DFT results

Formula, Space group, Case, Theory, Remark, Result
SrAg2InGa, Imm2, "(010) surface, 6.7 Å film", rMS-RPBEl, -, density of states within about 0.2 eV of the Fermi level 0.467 states/eV per atom
LaIr2Al3, Cmcm, "(110)-oriented surface, thickness t = 12.3 Å", hybrid DFT (HSE06), -, theoretical band gap 0.00 eV
SrCa2Ir, Cmcm, "neutral Sr-on-Ca antisite, 24-atom cell, from the pure elements", PET-OMat-S (machine-learned potential), -, formation energy 0.27 eV
Mg2NiO3, P-3m1, "(11-20)-oriented surface, thickness t = 8.9 Å", DFT-PBEsol, -, net magnetic moment 0.25 μB/atom
MgRh5Zn4, P4/mmm, "(110)-oriented surface, thickness t = 6.4 Å", hybrid DFT (HSE06), -, density of states within about 0.2 eV of the Fermi level 0.536 states/eV per atom
Y2Co3ZnGe4, C222, "Lu_Y defect, 1 out of 6", AM05, doubtful: it includes the strain energy of another functional's geometry, substitution energy 0.35 eV
BaP2O4H4, Ccce, "Cl_O defect, 1 out of 16", DFT (LDA), doubtful: it includes the strain energy of another functional's geometry, substitution energy 3.90 eV
TiPt5, Cmmm, "(100)-oriented surface, thickness t = 3.9 Å", hybrid DFT (HSE06), -, theoretical band gap 0.00 eV
BaH2TeO2F4, Pmn21, "(100)-oriented surface, thickness t = 12.3 Å", DFT (r2SCAN), -, ionization energy 7.18 eV
Hf2PtNiSi2, R3m, -, DFT (r2SCAN), -, lattice constant a 4.186 Å; lattice constant c 20.52 Å; density 10.67 g/cm³; mean distance to the nearest neighbour 2.516 Å; shortest distance between two atoms 2.469 Å
ZnInSn, F-43m, -, DFT-PBEsol, -, density of states within about 0.4 eV of the Fermi level 0.436 states/eV per atom
Ga5Al2Sb7, Cm, "Zn_Ga defect (site 2 of 5), 1 out of 15", hybrid DFT (HSE06), -, theoretical widest gap near the Fermi level 0.781 eV; theoretical gap between filled and empty levels 0.000 eV